## Mg3MnN3 in P-3, trigonal, neutral N monovacancy (VN), vs. pure elements, 42 atoms/cell
r2SCAN results
ΔE_f: 2.89 eV

## Ru2RhCo3Al6 in Pm, monoclinic, neutral Al antisite on the Ru site (AlRu) (site 1 of 2), vs. pure elements, 36 atoms/cell
r2SCAN results
ΔE_f: 1.43 eV

## NaBe4As3 in R-3m, neutral As vacancy (8-fold site), 32-atom cell, from the pure elements
PBEsol+D3(BJ) results
remark: doubtful: it includes the strain energy of another functional's geometry
ΔE_f: 2.54 eV

## BaSb in P-62m, hexagonal, neutral Sb monovacancy (VSb) (site 2 of 2), 36-atom cell, Ba-rich growth conditions
r2SCAN+D3(BJ)-ATM results
remark: doubtful: it includes the strain energy of another functional's geometry
ΔE_f: -0.64 eV